Simulation summary

IrPuSrO6 [P-31c, no. 163]
functional: r2SCAN+U
plutonium 6d occupation number per atom: 1.4
centroid of the occupied Pu 6d PDOS (E_VBM = 0): -4.37 eV
plutonium 5f occupation number per atom: 4.7
centroid of the occupied Pu 5f PDOS (E_VBM = 0): -2.14 eV
iridium 5d occupation number per atom: 6.3
centroid of the occupied Ir 5d PDOS (E_VBM = 0): -4.56 eV

AlCo4Zr [F-43m, no. 216]
functional: r²SCAN
zirconium 4d occupation number per atom: 3.3
centroid of the occupied Zr 4d PDOS (EF = 0): -2.92 eV
cobalt 3d occupation number per atom: 7.8
centroid of the occupied Co 3d PDOS (EF = 0): -2.66 eV
aluminum 3p occupation number per atom: 2.5
centroid of the occupied Al 3p PDOS (EF = 0): -3.71 eV

plutonium beryllide [Fm-3c, no. 226]
functional: r²SCAN
plutonium 6d occupation number per atom: 2.5
centroid of the occupied Pu 6d PDOS (EF = 0): -2.93 eV
plutonium 5f occupation number per atom: 5.1
centroid of the occupied Pu 5f PDOS (EF = 0): -1.06 eV

NiGeP [P21/c]
functional: r²SCAN
nickel 3d occupation number per atom: 8.8
centroid of the occupied Ni 3d PDOS (EF = 0): -2.99 eV
germanium 4s occupation number per atom: 1.6
centroid of the occupied Ge 4s PDOS (EF = 0): -8.47 eV
germanium 4p occupation number per atom: 2.6
centroid of the occupied Ge 4p PDOS (EF = 0): -3.98 eV

C15H16AgN3O3S [P-1]
functional: r2SCAN+rVV10
silver 4d occupation number per atom: 9.9
centroid of the occupied Ag 4d PDOS (E_VBM = 0): -2.51 eV
carbon 2p occupation number per atom: 2.7
centroid of the occupied C 2p PDOS (E_VBM = 0): -5.47 eV
oxygen 2p occupation number per atom: 4.7
centroid of the occupied O 2p PDOS (E_VBM = 0): -3.71 eV

Y4CNS2 [P-3m1, no. 164]
functional: r²SCAN
sulfur 3p occupation number per atom: 4.7
centroid of the occupied S 3p PDOS (EF = 0): -4.48 eV

Bi3Al3Y10 [P-62m, no. 189]
functional: r²SCAN
yttrium 4d occupation number per atom: 2.0
centroid of the occupied Y 4d PDOS (EF = 0): -1.54 eV
aluminum 3p occupation number per atom: 2.6
centroid of the occupied Al 3p PDOS (EF = 0): -1.29 eV
bismuth 6s occupation number per atom: 1.6
centroid of the occupied Bi 6s PDOS (EF = 0): -11.48 eV

TiO(SO4)·H2O [P212121, no. 19]
functional: r²SCAN
oxygen 2p occupation number per atom: 4.9
centroid of the occupied O 2p PDOS (E_VBM = 0): -2.99 eV

Rb3Mn2Br4Cl3 [Immm]
functional: r2SCAN+U+rVV10
rubidium 4p occupation number per atom: 6.0
centroid of the occupied Rb 4p PDOS (E_VBM = 0): -9.26 eV
manganese 3d occupation number per atom: 5.2
centroid of the occupied Mn 3d PDOS (E_VBM = 0): -2.76 eV
bromine 4p occupation number per atom: 5.7
centroid of the occupied Br 4p PDOS (E_VBM = 0): -1.34 eV

AgAu3Zn8 [Fmmm]
functional: r²SCAN
silver 4d occupation number per atom: 9.9
centroid of the occupied Ag 4d PDOS (EF = 0): -5.33 eV
gold 5d occupation number per atom: 9.8
centroid of the occupied Au 5d PDOS (EF = 0): -5.03 eV
zinc 3d occupation number per atom: 10
centroid of the occupied Zn 3d PDOS (EF = 0): -7.54 eV

SnAl3RuNi4La6 [P-6m2, no. 187]
functional: r²SCAN
tin 5p occupation number per atom: 3.0
centroid of the occupied Sn 5p PDOS (EF = 0): -1.47 eV

Ag2Ni(BO3)2 [C2/m]
functional: r2SCAN+U
silver 4d occupation number per atom: 9.7
centroid of the occupied Ag 4d PDOS (E_VBM = 0): -2.05 eV
nickel 3d occupation number per atom: 8.1
centroid of the occupied Ni 3d PDOS (E_VBM = 0): -2.72 eV
boron 2p occupation number per atom: 1.0
centroid of the occupied B 2p PDOS (E_VBM = 0): -5.01 eV

Ni9Mn2Nb [P4/mmm, no. 123]
functional: r²SCAN
niobium 4d occupation number per atom: 4.4
centroid of the occupied Nb 4d PDOS (EF = 0): -3.57 eV
manganese 3d occupation number per atom: 5.7
centroid of the occupied Mn 3d PDOS (EF = 0): -2.66 eV
nickel 3d occupation number per atom: 8.8
centroid of the occupied Ni 3d PDOS (EF = 0): -2.22 eV

Ba3Rh2In4 [C2/m]
functional: r²SCAN
indium 5p occupation number per atom: 2.4
centroid of the occupied In 5p PDOS (EF = 0): -1.76 eV

Ca5Ge2Sb2 [Cmce, no. 64]
functional: r2SCAN+rVV10
germanium 4s occupation number per atom: 1.6
centroid of the occupied Ge 4s PDOS (EF = 0): -7.98 eV
germanium 4p occupation number per atom: 3.7
centroid of the occupied Ge 4p PDOS (EF = 0): -1.81 eV
antimony 5s occupation number per atom: 1.8
centroid of the occupied Sb 5s PDOS (EF = 0): -8.55 eV

Mo2AlBi3O12 [C2/c, no. 15]
functional: r²SCAN
molybdenum 4d occupation number per atom: 3.4
centroid of the occupied Mo 4d PDOS (E_VBM = 0): -4.41 eV
oxygen 2p occupation number per atom: 4.9
centroid of the occupied O 2p PDOS (E_VBM = 0): -2.68 eV

USnCl6 [P-31c]
functional: r2SCAN+U
chlorine 3p occupation number per atom: 5.3
centroid of the occupied Cl 3p PDOS (E_VBM = 0): -2.79 eV

RhTe5 [Cmmm, no. 65]
functional: r2SCAN+rVV10
rhodium 4d occupation number per atom: 8.4
centroid of the occupied Rh 4d PDOS (EF = 0): -2.30 eV
tellurium 5s occupation number per atom: 1.9
centroid of the occupied Te 5s PDOS (EF = 0): -11.59 eV
tellurium 5p occupation number per atom: 4.0
centroid of the occupied Te 5p PDOS (EF = 0): -3.42 eV

PaIn3Y2Te6 [C2/m, no. 12]
functional: r2SCAN+rVV10
yttrium 4d occupation number per atom: 1.9
indium 5s occupation number per atom: 1.9
centroid of the occupied In 5s PDOS (EF = 0): -4.40 eV
indium 5p occupation number per atom: 1.1
protactinium 6d occupation number per atom: 2.4
protactinium 5f occupation number per atom: 2.0

Zn15Rh2La2 [R-3m, no. 166]
functional: r²SCAN
zinc 3d occupation number per atom: 10
centroid of the occupied Zn 3d PDOS (EF = 0): -7.57 eV

Ga3PdMg3Si2 [P-62m, no. 189]
functional: r²SCAN
palladium 4d occupation number per atom: 9.3
centroid of the occupied Pd 4d PDOS (EF = 0): -3.95 eV
gallium 4s occupation number per atom: 1.2
centroid of the occupied Ga 4s PDOS (EF = 0): -6.83 eV
gallium 4p occupation number per atom: 2.5
centroid of the occupied Ga 4p PDOS (EF = 0): -3.98 eV

Cu2Pt5 [C2/c, no. 15]
functional: r²SCAN
platinum 5d occupation number per atom: 9.0
centroid of the occupied Pt 5d PDOS (EF = 0): -3.32 eV
copper 3d occupation number per atom: 9.7
centroid of the occupied Cu 3d PDOS (EF = 0): -2.23 eV

KInTe2 [I4/mcm]
functional: r2SCAN+rVV10
potassium 3p occupation number per atom: 6.0
centroid of the occupied K 3p PDOS (E_VBM = 0): -13.78 eV
indium 5s occupation number per atom: 1.1
centroid of the occupied In 5s PDOS (E_VBM = 0): -5.43 eV
indium 5p occupation number per atom: 1.7
tellurium 5s occupation number per atom: 1.7

CuIrGd [Imma, no. 74]
functional: r²SCAN
gadolinium 5d occupation number per atom: 2.3
centroid of the occupied Gd 5d PDOS (EF = 0): -2.92 eV
gadolinium 4f occupation number per atom: 7.1
centroid of the occupied Gd 4f PDOS (EF = 0): -5.11 eV
iridium 5d occupation number per atom: 8.1
centroid of the occupied Ir 5d PDOS (EF = 0): -2.71 eV

InNi5La12 [Immm, no. 71]
functional: r²SCAN
indium 5s occupation number per atom: 1.2
centroid of the occupied In 5s PDOS (EF = 0): -5.33 eV
indium 5p occupation number per atom: 2.3
centroid of the occupied In 5p PDOS (EF = 0): -1.22 eV

Fe2Sb3Se [Pm]
functional: r²SCAN
selenium 4p occupation number per atom: 4.5
centroid of the occupied Se 4p PDOS (EF = 0): -3.92 eV

AgAuTe2 [Immm]
functional: r2SCAN+rVV10
silver 4d occupation number per atom: 9.8
centroid of the occupied Ag 4d PDOS (EF = 0): -4.86 eV
gold 5d occupation number per atom: 9.6
centroid of the occupied Au 5d PDOS (EF = 0): -5.18 eV
tellurium 5s occupation number per atom: 1.9
centroid of the occupied Te 5s PDOS (EF = 0): -11.68 eV

NbZr2C2 [C2/m, no. 12]
functional: r²SCAN
zirconium 4d occupation number per atom: 2.8
niobium 4d occupation number per atom: 4.0
centroid of the occupied Nb 4d PDOS (EF = 0): -2.40 eV
carbon 2p occupation number per atom: 3.3
centroid of the occupied C 2p PDOS (EF = 0): -3.24 eV

Pt5IrMg6 [P2/m, no. 10]
functional: r²SCAN
iridium 5d occupation number per atom: 8.6
centroid of the occupied Ir 5d PDOS (EF = 0): -2.08 eV
platinum 5d occupation number per atom: 9.4
centroid of the occupied Pt 5d PDOS (EF = 0): -3.29 eV

Pt6ScSb [P4/mmm, no. 123]
functional: r²SCAN
scandium 3d occupation number per atom: 1.8
centroid of the occupied Sc 3d PDOS (EF = 0): -3.50 eV
platinum 5d occupation number per atom: 9.0
centroid of the occupied Pt 5d PDOS (EF = 0): -3.59 eV
antimony 5s occupation number per atom: 1.7
centroid of the occupied Sb 5s PDOS (EF = 0): -10.51 eV

BiGd3O4Cl4 [Amm2, no. 38]
functional: r²SCAN
gadolinium 5d occupation number per atom: 1.2
centroid of the occupied Gd 5d PDOS (E_VBM = 0): -2.51 eV
gadolinium 4f occupation number per atom: 7.1
centroid of the occupied Gd 4f PDOS (E_VBM = 0): -2.83 eV
bismuth 6s occupation number per atom: 1.8
centroid of the occupied Bi 6s PDOS (E_VBM = 0): -7.77 eV

Tl2LiCsSe2 [Pmc21, no. 26]
functional: r2SCAN+rVV10
cesium 5p occupation number per atom: 6.0
centroid of the occupied Cs 5p PDOS (E_VBM = 0): -8.34 eV
thallium 6s occupation number per atom: 1.7
centroid of the occupied Tl 6s PDOS (E_VBM = 0): -4.56 eV
thallium 6p occupation number per atom: 1.2
selenium 4p occupation number per atom: 4.9